1. rhombohedral Cu2NiSr (space group R3m, No. 160): DFT (r2SCAN) DOS within ~0.2 eV of EF 0.454 states/eV per atom, Fermi-surface average of vF 5.496 10⁵ m/s
2. MgLaGa2Al (space group I-4m2), (100) surface, 10.8 Å film: v2-sregTM (remark: doubtful) DOS within ~0.2 eV of EF 0.388 states/eV per atom
3. monoclinic Sn2TiS2Se4 (space group C2/m, No. 12): DFT-LDA DOS within ~0.2 eV of EF 0.237 states/eV per atom
4. Zn3RhCa2, film, in (10-10) orientation,, film thickness ~9 Å, plane indexed on the ordered lattice, Y replacing the outermost Ca atoms: hybrid DFT (HSE06) DOS within ~0.2 eV of EF 0.582 states/eV per atom